[r²SCAN+rVV10] hexagonal AlN(11-20)/orthorhombic Ta₃N₅(110): W_sep = 1.94 J/m², shortest interfacial contact distance = 1.86 angstrom, dipole potential step across the interface = 0.180 eV
[r²SCAN+rVV10 with HSE06 band edges] cubic SrSe(100)/cubic PbSe(100) heterojunction, fit 2: valence band lineup (SrSe measured from PbSe) = -0.782 eV, conduction band lineup (SrSe measured from PbSe) = 1.85 eV
[r²SCAN] Hf₆NiGe₂ (space group P-62m, No. 189): enthalpy of formation = -0.56 eV/atom
[r²SCAN] Ta₃MoNi₂B₄ (space group Cm, No. 8): mass density = 12.30 g cm⁻³, E_hull (compound itself excluded from the hull) = 17 meV per atom, energy of cohesion = 7.04 eV/atom, electronic density of states at the Fermi level N(EF) = 0.40 per eV per atom
[r²SCAN+rVV10] cubic Rh(111)/cubic ZrRu(111): W_sep = 4.60 J/m², shortest interfacial contact distance = 2.60 angstrom, contact potential = 1.14 eV
[r²SCAN+rVV10 with HSE06 band edges] rhombohedral SrCN₂(11-20)/orthorhombic SiB₃(010) heterojunction: valence band lineup (SrCN₂ measured from SiB₃) = -1.01 eV, conduction band lineup (SrCN₂ measured from SiB₃) = 1.21 eV
[r²SCAN+rVV10] hexagonal Ti₃Se₄(10-10)/cubic NaBr(110), fit 2: shortest interfacial contact distance = 2.56 angstrom, dipole potential step across the interface = 0.989 eV
[r²SCAN+rVV10] tetragonal LaOCl(001)/tetragonal ThOSe(001): W_sep = 0.805 J/m², shortest interfacial contact distance = 3.14 angstrom, dipole potential step across the interface = -0.371 eV
[r²SCAN+rVV10] hexagonal ZnO(10-10)/tetragonal SrAu₂O₄(100): W_sep = 1.53 J/m², shortest interfacial contact distance = 1.93 angstrom, dipole potential step across the interface = -0.105 eV
[r²SCAN+rVV10] Al₂Si₈C₉O (space group Pmc2₁, No. 26): Wad on Ag(111) (r²SCAN+rVV10) = 1.15 J/m²
[r²SCAN] HfPd₃In₂ (space group P4/mmm, No. 123): mass density = 11.27 g cm⁻³, E_hull (compound itself excluded from the hull) = 53 meV per atom, energy of cohesion = 4.55 eV/atom, electronic density of states at the Fermi level N(EF) = 0.25 per eV per atom
[r²SCAN+rVV10] hexagonal GaN(10-10)/orthorhombic MgGeN₂(100), fit 2: W_sep = 3.80 J/m², shortest interfacial contact distance = 1.90 angstrom, dipole potential step across the interface = 0.605 eV
[r²SCAN+rVV10 with HSE06 band edges] cubic Au(110)/tetragonal PbTiO₃(210) contact, fit 2 (remark: this method failed a lab check: a barrier's change between two metals on one substrate): n-type barrier height = 1.54 eV, p-type barrier height = 1.32 eV
[r²SCAN+rVV10] cubic BaO(100)/hexagonal MoSe₂(0001): W_sep = 0.433 J/m², shortest interfacial contact distance = 3.53 angstrom, dipole potential step across the interface = -0.972 eV
[r²SCAN+rVV10] tetragonal BiOI(001)/tetragonal SrWO₄(001): W_sep = 0.328 J/m², shortest interfacial contact distance = 3.35 angstrom, dipole potential step across the interface = -0.339 eV
[r²SCAN+rVV10] Pd(001) on top of Ca-terminated CaSnO₃(010): equilibrium interface separation deq = 2.31 angstrom
[r²SCAN+rVV10] trigonal MgBr₂(0001)/orthorhombic GeAsSe(001): W_sep = 0.187 J/m², shortest interfacial contact distance = 3.70 angstrom, dipole potential step across the interface = -0.0586 eV
[r²SCAN+rVV10] rhombohedral InGaZnO₄(11-20)/cubic BeSe(110): W_sep = 1.21 J/m², shortest interfacial contact distance = 1.53 angstrom, dipole potential step across the interface = -1.71 eV
[r²SCAN with hybrid band edges] a-Ga₀.₈Zr₀.₂O₁.₆/GaN insulator-semiconductor interface (remark: a learned potential made the glass): valence band lineup (GaN measured from Ga₀.₈Zr₀.₂O₁.₆) = 1.28 eV
[r²SCAN+rVV10 with HSE06 band edges] cubic BaSe(100)/cubic ZnS(100) heterojunction: valence band lineup (BaSe measured from ZnS) = -0.204 eV, conduction band lineup (BaSe measured from ZnS) = -0.941 eV
[r²SCAN+rVV10] tetragonal InPS₄(100)/tetragonal SnO₂(101): W_sep = 0.613 J/m², shortest interfacial contact distance = 2.10 angstrom, dipole potential step across the interface = -0.0659 eV
[r²SCAN+rVV10 with HSE06 band edges] P42/mnm MoO2(100) on P42/nmc ZrO2(001), fit 2 (remark: this method failed a lab check: a barrier's change between two metals on one substrate): n-type barrier height = 1.77 eV, p-type barrier height = 3.92 eV
[r²SCAN] film of Y on Ge(100): interface energy E_int = -3.29 J/m²
[r²SCAN+rVV10] monolayer α-In2Se3 (tetrahedral In down) on Mo(111) (remark: the sheet didn't stay whole): unrelaxed separation energy per unit area = 4.87 J/m², interfacial separation d_int = 1.34 angstrom, WF of the contact = 4.14 eV, vacuum level with the sheet relative to that without it = 1.30 eV
[r²SCAN+rVV10 with HSE06 band edges] monoclinic InTaO₄(110)/cubic InP(110) heterojunction: valence band lineup (InTaO₄ measured from InP) = -2.58 eV, conduction band lineup (InTaO₄ measured from InP) = 1.40 eV
[r²SCAN+rVV10] cubic Fe(110)/monoclinic La₂SiO₅(100) (remark: this method failed a lab check: work of separation): W_sep = 1.28 J/m²
[r²SCAN+rVV10 with HSE06 band edges] cubic NaCl(110)/rhombohedral CaSnO₃(01-12) heterojunction, fit 4: valence band lineup (NaCl measured from CaSnO₃) = -0.624 eV, conduction band lineup (NaCl measured from CaSnO₃) = 1.26 eV
[r²SCAN+rVV10] W(110) on ZrO2(110) (polar orthorhombic hafnia structure): equilibrium interface separation deq = 1.97 angstrom
[r²SCAN+rVV10] P-3m1 MgI2(0001) on Fm-3m K2Pt(110), fit 2: W_sep = 0.257 J/m², shortest interfacial contact distance = 2.99 angstrom, dipole potential step across the interface = 0.321 eV
[r²SCAN+rVV10] cubic TiC(100)/cubic NbN(100): W_sep = 4.15 J/m², shortest interfacial contact distance = 2.16 angstrom, contact potential = 1.28 eV
[r²SCAN+rVV10 with HSE06 band edges] hexagonal CdS(10-10)/cubic BaSnO₃(100) heterojunction: valence band lineup (CdS measured from BaSnO₃) = 1.65 eV, conduction band lineup (CdS measured from BaSnO₃) = 1.26 eV
[r²SCAN+rVV10] trigonal MgBr₂(0001)/rhombohedral LiRhO₂(0001): W_sep = 0.260 J/m², shortest interfacial contact distance = 2.65 angstrom, dipole potential step across the interface = 0.129 eV